First-principles data

| formula | case | theory | remark | lower-bound log₁₀ uptake-rate ratio, TiN(100)/SiO<sub>2</sub>, at 150 °C | lower-bound log₁₀ uptake-rate ratio, TiN(100)/SiO<sub>2</sub>, at 250 °C | upper limit of the common logarithm of the ratio of the uptake rate on the (100) surface of TiN to that on SiO<sub>2</sub> at 150 °C | upper limit of the common logarithm of the ratio of the uptake rate on the (100) surface of TiN to that on SiO<sub>2</sub> at 250 °C |
|---|---|---|---|---|---|---|---|
| bare TiN(100) versus amorphous SiO2 with 4.1 OH per nm² | initial uptake of bis(cyclopentadienyl)dihydridomolybdenum after the inhibitor aniline (100 Pa; a layer with a one-molecule gap in each cell wherever it stays), precursor at 10 Pa | transition-state theory on optB88-vdW//r2SCAN+rVV10 (no better than guessing on published processes) | r2SCAN+rVV10 missed its lab check on sticking probabilities; first steps on ideal surfaces, not a film's selectivity; one patch of a glass that a learned potential made; the limits are for a further step that takes 1 s or no time; the slab has a lower form; this approach missed its lab check on selectivity; uptake on SiO2 may be too high; uptake on TiN(100) is rough | -39.3 | -31.5 | -36.3 | -29.5 |